First-principles data

With r2SCAN, we obtain for NiMnIn2O6(10-1) surface (P2_1/c) a surface energy γ of 1.55 J m-2.

With HSE06, we obtain for La2CoMnO6 (C2/m) a calculated E_g^dir of 2.89 eV.

With PBEsol, we obtain for orthorhombic NiGe (Pnma) a magnetic moment per atom of 0.00 μB per atom.

With r2SCAN, we obtain for Gd3As2Te (P-3m1) (remark: the magnetic order is undecided) a maximum on-site magnetic moment of 7.06 Bohr magnetons, a magnetisation μ_0M of 0.00 T, an abs((N_↑ − N_↓)/(N_↑ + N_↓)) at E_F of 0.00 % and an energetic preference for ferromagnetism over the lowest-lying alternative ordering of -14 meV per magnetic atom.

Calculations on thortveitite-type Sc2Ge2O7 with HSE06 yield a calculated E_g^dir of 6.37 eV.

With r²SCAN with independent particles and HSE06's gap, at 589 nm, we obtain for PaTaO5 (C2/c) a birefringence at 589 nm (if below the direct band gap) of 0.134 and an index of refraction at λ = 589 nm (if hν is below the direct bandgap) of 2.16.

Calculations on CaPb3 (Pm-3m) with r²SCAN, harmonic yield a minimum optical phonon frequency at q = 0 (r2SCAN, imaginary given as negative) of -26 1/cm, a highest Γ-point phonon frequency without LO-TO splitting (r2SCAN) of 150 1/cm, a DFT (r2SCAN) frequency of the lowest-lying period-doubling lattice mode (imaginary taken as negative) of 35 1/cm, a r2SCAN most negative phonon frequency (0 if no imaginary modes) of -26 1/cm and a phonon cutoff frequency from r2SCAN of 151 1/cm.

Calculations on Sb2AsS2 (C2/m) with HSE06+D3 yield a calculated E_g^dir of 0.58 eV, a mass density of 5.65 g/cm³ and a decomposition energy (negative if stable) of -11 meV per atom. When Sb2AsS2 (C2/m) is measured, the density is 5.21 g/cm³ (pääkkönenite, calculated from X-ray cell).

With r2SCAN, we obtain for MgCd2O3(01-13) surface (P-3m1) a surface energy γ of 1.00 J m-2.

Calculations on SrCd2O3 (Immm) with HSE06 yield a ΔH_f of -1.54 eV per atom.

Calculations on Y3AlSe6 (Cmc21) with r²SCAN+rVV10 yield an a-axis lattice thermal conductivity at room temperature (r2SCAN, phonon BTE) of 2.70 W m-1 K-1, a κ_L along b at room temperature (r2SCAN, phonon BTE) of 2.00 W m-1 K-1, a lattice thermal conductivity along the c axis at room temperature (BTE, r2SCAN) of 2.76 W m-1 K-1, a Λ_50 at room temperature (phonon BTE, r2SCAN) of 43.7 nm, an isotopically pure average lattice thermal conductivity at room temperature (r2SCAN, BTE) of 2.51 W m-1 K-1 and a fractional four-phonon contribution to the inverse lifetime of heat-carrying phonons at room temperature from Boltzmann transport theory at the r2SCAN level of 4.4 %.

Calculations on wurtz-stannite Cu2MgSiS4 with strained cells' levels (r²SCAN, without spin-orbit coupling) yield a valence-band deformation potential of 0.7 eV.

Calculations on SiC4N4H10 (P21) with r2SCAN yield a high-frequency dielectric constant ε_∞ of 2.23, a min ω_opt(Γ) of 13 1/cm, a wavenumber of the highest vibrational mode at the Brillouin zone center with TO–LO splitting of 3258 1/cm and an average frequency of the IR-active modes of 21 1/cm.

Calculations on Sc2TeO6 (P4_2/mnm) with r2SCAN yield a ΔH_f of -2.69 eV per atom.

With Boltzmann equation in r²SCAN, with Zn's mass set to 112.4, we obtain for ZnRh2O4 (Fd-3m) (temperature: 300, mass of: Zn, mass: 112.4) an average lattice thermal conductivity at room temperature (BTE, r2SCAN) with the atomic mass of one element changed of 34.97 W m-1 K-1, a largest principal value of the r2SCAN BTE lattice thermal conductivity tensor at room temperature with the mass of one element artificially altered of 34.97 W m-1 K-1, a smallest principal component of the lattice thermal conductivity tensor at room temperature from the Boltzmann transport equation with r²SCAN and a modified mass for one element of 34.97 W m-1 K-1, a lattice thermal conductivity anisotropy κ_max/κ_min at room temperature with one element's mass changed (BTE, r2SCAN) of 1.00, a mean phonon thermal conductivity of the isotopically pure crystal at room temperature from the Boltzmann transport equation in r2SCAN, with the mass of one element altered of 35.98 W m-1 K-1 and a mean relative phonon linewidth at room temperature (BTE, r2SCAN, one element's mass changed) of 0.47 %.

Calculations on the (2-1-12) surface of Rh7Ir2 (P-31m) with r²SCAN+rVV10 yield a work function of 4.95 eV.

With HSE06, we obtain for Bi3AsTe3S3 (P1) a calculated E_g^dir of 0.79 eV.

With Boltzmann equation in r²SCAN, we obtain for Sr3CaO4 (Imm2) a wave-like tunneling fraction of the lattice thermal conductivity at room temperature from the Boltzmann transport equation with r2SCAN of 2.00 %, a max-to-min anisotropy ratio of the phonon thermal conductivity at room temperature from r²SCAN BTE calculations of 1.85, a r2SCAN BTE phonon thermal conductivity κ_ph in the direction of poorest heat conduction at room temperature of 9.95 W m-1 K-1, a mean phonon Γ/ω (r2SCAN, 300 K) of 2.3 % and a r2SCAN BTE lattice thermal conductivity at room temperature, averaged over x, y and z of 12.97 W m-1 K-1.

With r²SCAN+rVV10, we obtain for orthorhombic Ca2Si a V/N of 27.2 Å³/atom.

With r2SCAN, we obtain for HfRuGa (P-62m) a compression modulus of 177 GPa.

Calculations on CuCd2(PO4)2 (P-1) with Boltzmann equation in r²SCAN+U yield a wave-like tunneling fraction of the lattice thermal conductivity at room temperature from the Boltzmann transport equation with r2SCAN+U of 6.00 % and a mean relative phonon linewidth at room temperature (BTE, r2SCAN+U) of 2.30 %.

With r2SCAN, we obtain for CaMg3Au2 (Pmc21) a ΔH_f of -0.59 eV per atom.

Calculations on ZrNb3C4 (R-3m) with linear response in r²SCAN yield an EPC constant λ of 0.90.

Calculations on Ba5Zn6 (Cmmm) with r²SCAN+rVV10 yield a compression modulus of 24 GPa.

With r2SCAN, we obtain for CrPd2Cu(111) surface (P4/mmm) a surface energy γ of 1.53 J m-2.

With r²SCAN+rVV10, we obtain for Cu2ZnGeTeS3(021) surface (Cm) (remark: may be polar) a surface energy γ of 0.60 J m-2.

Calculations on SrIrBe (P4/nmm) with vdW-DF3-opt2 yield a ΔH_f of -0.40 eV per atom.

With r2SCAN, we obtain for SrWN3(20-1) surface (C2/m) a surface energy γ of 0.94 J m-2.

Calculations on Nb8RhSi2Sb4 (I-42m) with r2SCAN yield a ⟨ε_2^inter⟩ (λ = 800–2500 nm) of 36.2, a spectrally averaged (700–1350 nm) volume-normalised absorption of a small nanosphere in water of 4.0 μm² per μm³ and a spectrally averaged (400–700 nm) volume-normalised absorption of a small nanosphere in water of 13.3 μm² per μm³.

With r2SCAN, we obtain for CaSmGa3O7 (Cmm2) a V/N of 13.4 Å³/atom.

Calculations on Hf4O (Cmce) with r2SCAN yield a magnetic moment per atom of 0.00 μB per atom.

Calculations on KSrNb2O6 (P4/mmm) with r2SCAN yield a ΔH_f of -2.98 eV per atom.